Simulation summary

N diffusion along the Σ3 (111)[1-10] symmetric tilt grain boundary in bcc Ta was studied in r2SCAN (remark: this method missed its lab check), where its segregation energy from the energetically most favorable site in bulk tantalum (negative if exothermic) equals -0.66 eV.